## bare Ir(111) surface, ordered monolayer of the phosphonic acid C11H25O3P (R-PO(OH)2 → RPO3H* + ½ H2, R = undecyl), 3.93 molecules per square nanometre, with 1 in the computational cell
r2SCAN+rVV10 on rev-vdW-DF2 geometries results
remark: this kind of calculation missed its lab check; such changes were mostly too negative
work function shift ΔΦ on coating: -2.03 eV

## bare Pd(111) surface, ordered monolayer of the carboxylic acid C7H6O2 (R-COOH → RCOO* + ½ H2, R = phenyl), 5.09 molecules per square nanometre, with 2 in the computational cell
BEEF-vdW on rev-vdW-DF2 geometries results
remark: this kind of calculation missed its lab check; r2SCAN+rVV10's magnetism here may be an artefact; such changes were mostly too negative; without spin, though the layer may be magnetic
work function shift ΔΦ on coating: -1.43 eV

## bare Pt(111), ordered monolayer of the amine C6H7N (R-NH2 → RNH2*, R = phenyl), 4.28 molecules per nm², 2 per cell
rev-vdW-DF2 results
remark: this kind of calculation missed its lab check; such changes were mostly too negative; not every molecule is bonded to the surface
work function shift ΔΦ on coating: -2.03 eV

## unmodified HfO₂(001) in the monoclinic phase, ordered monolayer of the thiol C6HF5S (R-SH → RS* + H*, R = pentafluorophenyl, H* on a surface anion), 2.53 molecules per square nanometre, with 2 in the computational cell
rev-vdW-DF2 results
remark: this kind of calculation missed its lab check; such changes were mostly too negative; the surface may rebuild to a lower form; includes a rearrangement of the surface
ΔΦ (vacuum level shift, no band bending): 0.56 eV

## bare tetragonal SrTiO3(001), SrO-ended, ordered monolayer of the alcohol C18H38O (R-OH → RO* + H*, R = octadecyl, H* on a surface anion), 3.3 molecules per square nanometre, with 1 in the computational cell
rev-vdW-DF2 results
remark: this kind of calculation missed its lab check; such changes were mostly too negative
ΔΦ (vacuum level shift, no band bending): 1.18 eV

## Si(111), with one OH on each top Si atom, ordered monolayer of the aminosilane C14H16F17NSi (O-H* + R-SiMe2(NMe2) → O-SiMe2R* + HNMe2, R = 1H,1H,2H,2H-perfluorodecyl), 2.61 molecules per square nanometre, with 1 in the computational cell
BEEF-vdW on rev-vdW-DF2 geometries results
remark: this kind of calculation missed its lab check; such changes were mostly too negative
ΔΦ (vacuum level shift, no band bending): 0.83 eV

## adsorbate-free ZrN(100), ordered monolayer of the thiol C4H10S (R-SH → RS* + ½ H2, R = butyl), 3.18 molecules per square nanometre, with 1 in the computational cell
BEEF-vdW on rev-vdW-DF2 geometries results
remark: this kind of calculation missed its lab check; such changes were mostly too negative
work function shift ΔΦ on coating: 0.82 eV

## fully OH-capped 4H-SiC(0001) surface, one OH per topmost Si, ordered monolayer of the silanetriol C12H25F3O3Si (O-H* + R-Si(OH)3 → O-Si(OH)2R* + H2O, R = 12,12,12-trifluorododecyl), 4.07 molecules per square nanometre, with 1 in the computational cell
rev-vdW-DF2 results
remark: this kind of calculation missed its lab check; on the hexagonally stacked one of this polytype's two terraces; such changes were mostly too negative; the silanes aren't cross-linked; the uncoated slab has two close forms, which differ in work function
ΔΦ (vacuum level shift, no band bending): 2.42 eV